- RaIr2P2(01-12) surface in P3_221: r²SCAN work function 3.47 eV
- Rb31RaAcTi7O32 in P1: r2SCANh volume 21.9 Å³ per atom
- CsBa3(CN2)(N3)F4 in P2_12_12: G0W0@r2SCAN calculated Eg (G0W0) 5.62 eV
- Li4NiHfO6(131) surface in C2, no spin: r²SCAN (remark: may be polar) specific surface energy 1.12 J m⁻²
- PtSbTe4 in P2/m: r2SCAN+rVV10 heat of formation -0.21 eV/atom
- Y5TaWO12 in C2: r²SCAN volume 13.3 Å³ per atom
- CuRu2S2Cl in I4/mmm: r²SCAN magnetization M 0.00 Bohr magnetons per atom
- SnIr2Te2S in P2_1/c: r2SCAN+rVV10 heat of formation -0.44 eV/atom
- NiTi(BO3)2 in R-3: r2SCAN+U calculated smallest direct band-gap energy Eg,dir 3.06 eV
- Lu2Pd2In in P4/mbm: r²SCAN density ρ 10.82 g cm⁻³, energy above the lowest-energy combination of other phases -14 meV/atom, cohesive energy (E_coh) 4.76 eV/atom, DOS at the Fermi level 0.45 per eV per atom
- Cr3Ru2CdGe in P4/nmm: r²SCAN calculated band gap 0.00 eV
- Li2GeSe3 in Cc: r2SCAN+rVV10 magnetization M 0.00 Bohr magnetons per atom
- paradamite (Zn2(AsO4)(OH)): G0W0@r2SCAN smallest direct quasiparticle gap from G0W0 on top of r2SCAN 5.53 eV, offset of the smallest direct gap above the band gap in G0W0 starting from r2SCAN 0.10 eV
- BaCu2TiS4 in Pbcm: r2SCAN+rVV10 heat of formation -1.37 eV/atom
- orthorhombic indium molybdate: r²SCAN heat of formation -2.04 eV/atom
- Ti4N5 in C2/m: r²SCAN density ρ 4.67 g cm⁻³, energy above the lowest-energy combination of other phases 27 meV/atom, cohesive energy (E_coh) 6.48 eV/atom, DOS at the Fermi level 0.21 per eV per atom